First-principles data

compound; system; functional; remark; result
clean copper (111) surface; ordered monolayer of the alcohol C18H38O (R-OH → RO* + ½ H2, R = octadecyl); r2SCAN+rVV10 on rev-vdW-DF2 geometries; "not checked against measurements; a small difference, which magnifies errors"; "reaction energy ΔE_r per molecule inserted into the monolayer (from 3.64 to 4.55 molecules/nm², negative if downhill) -1.9 eV; reaction energy ΔE_r per molecule inserted into the monolayer (from 4.55 to 5.21 molecules/nm², negative if downhill) -1.0 eV"
adsorbate-free TiN(100); ordered monolayer of the phosphonic acid C10H6F17O3P (R-PO(OH)2 → RPO3* + H2, R = 1H,1H,2H,2H-perfluorodecyl); rev-vdW-DF2; "not checked against measurements; a small difference, which magnifies errors"; "reaction energy ΔE_r per molecule inserted into the monolayer (from 2.80 to 3.20 molecules/nm², negative if downhill) -3.6 eV; reaction energy ΔE_r per molecule inserted into the monolayer (from 3.20 to 3.74 molecules/nm², negative if downhill) -2.6 eV"
a-SiO2 (4.1 OH/nm²); inhibitor layer of p-toluidine (bound by toluidine + OH* → C7H8N* + H2O), A = 1.45 nm² per cell; ωB97M-V//r2SCAN+rVV10; "r2SCAN+rVV10 missed its lab check on layers' densities and losses; one patch of a glass that a learned potential made; the full layer is unfavourable at 200 °C and 100 Pa; the slab has a lower form; this layer may not form"; "ΔE_rxn per added molecule, 2.8 → 3.4 nm⁻² 0.00 eV; ΔE_rxn per added molecule, 3.4 → 4.1 nm⁻² 0.80 eV"
bare W(110); ordered monolayer of the thiol C11H24S (R-SH → RS* + ½ H2, R = undecyl); r2SCAN+rVV10 on rev-vdW-DF2 geometries; "not checked against measurements; a small difference, which magnifies errors"; "reaction energy ΔE_r per molecule inserted into the monolayer (from 3.54 to 4.04 molecules/nm², negative if downhill) -2.8 eV; reaction energy ΔE_r per molecule inserted into the monolayer (from 4.04 to 4.72 molecules/nm², negative if downhill) -3.4 eV"
a-HfO2 (6.7 OH/nm²); inhibitor layer of pyridine (bound by pyridine → pyridine*), A = 1.19 nm² per cell; r2SCAN+rVV10; "this method missed its lab check on layers' densities and losses; one more molecule would fit; one patch of a glass that a learned potential made; this layer may not form"; "ΔE_rxn per added molecule, 0.8 → 1.7 nm⁻² -0.91 eV; ΔE_rxn per added molecule, 1.7 → 2.5 nm⁻² -0.67 eV"
amorphous Al2O3 with 7.2 OH per nm²; inhibitor layer of bis(dimethylamino)dimethylsilane (bound by SiMe2(NMe2)2 + H* → SiC4H12N* + C2H7N), 1.11 nm² cell; optB88-vdW//r2SCAN+rVV10; "r2SCAN+rVV10 missed its lab check on layers' densities and losses; one patch of a glass that a learned potential made; the slab has a lower form"; ΔE_rxn per added molecule, 0 → 0.9 nm⁻² -1.39 eV
pristine Mo(110); inhibitor layer of phenol (bound by phenol → C6H5O* + ½ H2), A = 1.54 nm² per cell; rev-vdW-DF2//r2SCAN+rVV10; "r2SCAN+rVV10 missed its lab check on layers' densities and losses; its electronic state is in doubt"; ΔE_rxn per added molecule, 2.6 → 3.3 nm⁻² 0.10 eV
adsorbate-free Cu2O(111); ordered monolayer of the phosphonic acid C11H26NO3P (R-PO(OH)2 → RPO3H* + H*, R = 11-aminoundecyl, H* on a surface anion); rev-vdW-DF2; "not checked against measurements; a non-stoichiometric surface may be more stable; a small difference, which magnifies errors; at one density or more, not every molecule is bonded to the surface; at one density or more, protons moved, so the layer isn't quite the equation's product; at one density or more, includes a rearrangement of the surface"; reaction energy ΔE_r per molecule inserted into the monolayer (from 3.23 to 4.84 molecules/nm², negative if downhill) -2.5 eV
pristine Pt(111); inhibitor layer of pyridine (bound by pyridine → C5H4N* + ½ H2), A = 1.67 nm² per cell; r2SCAN+rVV10; this method missed its lab check on layers' densities and losses; "ΔE_rxn per added molecule, 0 → 0.6 nm⁻² -1.65 eV; ΔE_rxn per added molecule, 0.6 → 1.2 nm⁻² -1.50 eV; ΔE_rxn per added molecule, 1.2 → 1.8 nm⁻² -1.44 eV; ΔE_rxn per added molecule, 1.8 → 2.4 nm⁻² -1.30 eV; ΔE_rxn per added molecule, 2.4 → 3 nm⁻² -1.23 eV; ΔE_rxn per added molecule, 3 → 3.6 nm⁻² -1.03 eV"
Si(100)-2×1:H, with a single H on every dimer atom; inhibitor layer of butanal (bound by butanal + H* → C4H9O*), A = 1.18 nm² per cell; ωB97M-V//r2SCAN+rVV10; "r2SCAN+rVV10 missed its lab check on layers' densities and losses; this layer may not form"; "ΔE_rxn per added molecule, 0 → 0.8 nm⁻² -1.94 eV; ΔE_rxn per added molecule, 0.8 → 1.7 nm⁻² -1.94 eV; ΔE_rxn per added molecule, 1.7 → 2.5 nm⁻² -2.01 eV; ΔE_rxn per added molecule, 2.5 → 3.4 nm⁻² -2.12 eV; ΔE_rxn per added molecule, 3.4 → 4.2 nm⁻² -1.92 eV; ΔE_rxn per added molecule, 4.2 → 5.1 nm⁻² -2.16 eV"
pristine Ru(0001); inhibitor layer of ethanol (bound by EtOH → C2H5O* + ½ H2), A = 1.57 nm² per cell; rev-vdW-DF2//r2SCAN+rVV10; r2SCAN+rVV10 missed its lab check on layers' densities and losses; "ΔE_rxn per added molecule, 0 → 0.6 nm⁻² -1.01 eV; ΔE_rxn per added molecule, 0.6 → 1.3 nm⁻² -0.91 eV; ΔE_rxn per added molecule, 1.3 → 1.9 nm⁻² -0.89 eV; ΔE_rxn per added molecule, 1.9 → 2.5 nm⁻² -0.86 eV; ΔE_rxn per added molecule, 2.5 → 3.8 nm⁻² -0.78 eV; ΔE_rxn per added molecule, 3.8 → 4.4 nm⁻² -0.79 eV"
amorphous TiO2 with 4.1 OH per nm²; inhibitor layer of pyridine (bound by pyridine + H* → C5H6N*), 1.46 nm² cell; rev-vdW-DF2//r2SCAN+rVV10; "r2SCAN+rVV10 missed its lab check on layers' densities and losses; one more molecule would fit; one patch of a glass that a learned potential made"; "ΔE_rxn per added molecule, 0.7 → 1.4 nm⁻² -0.97 eV; ΔE_rxn per added molecule, 1.4 → 2 nm⁻² -0.71 eV"